* C12H21NO3S in P21: r2SCAN+rVV10 electric field gradient V_zz at N -9.69 ×10²¹ V/m², EFG asymmetry (N) 0.32, modulus of the nitrogen nuclear quadrupole coupling e²Qq/h 4.79 MHz, position of the highest-frequency peak in the nitrogen NQR spectrum 3.97 MHz, electric field gradient V_zz at S -20.7 ×10²¹ V/m², EFG asymmetry (S) 0.41
* Mg2CrGa3 in Cmcm: r2SCAN meta-GGA elastic stiffness C44 45.4 GPa, elastic stiffness C55 24.1 GPa, elastic stiffness C66 60.2 GPa
* TaMoZn4 in F-43m: r2SCAN meta-GGA mean Bader basin volume V_Bader of Ta 16.1 Å3, mean Bader basin volume V_Bader of Mo 17.6 Å3, mean Bader basin volume V_Bader of Zn 12.7 Å3
* Tl4PbCl6 in R-3c: r2SCAN+rVV10 Tl 6s PDOS per atom integrated over occupied states 1.9, band center ε_6s − E_VBM of occupied Tl states -3.36 eV, Tl 6p PDOS per atom integrated over occupied states 0.7, Pb 6s PDOS per atom integrated over occupied states 1.9, band center ε_6s − E_VBM of occupied Pb states -6.01 eV, Pb 6p PDOS per atom integrated over occupied states 1.3